Calculated properties

1. trivalent silicon center (three Si-Si back bonds) plus added chlorine near the (001) Si/HfO2 boundary, 0.6 Å deep in Si, interface 1, top HfO2/Si(001) interface: DFT-HSE06 (remark: one site in one model; shallow levels aren't counted; a lower structure may be missing) stable charge across the gap of Si 0.00 e